crystal & symmetry & method & result \\
\hline
Na$_{2}$Sc$_{2}$TiS$_{6}$ & C2/m & r²SCAN & volume per atom 21.1 Å³ per atom \\
CrRhZnGa & F$\bar{4}$3m & r²SCAN & interband part of Im ε(ω) at a photon energy of 3 eV 11; interband part of Im ε(ω) at a photon energy of 5 eV 8.1 \\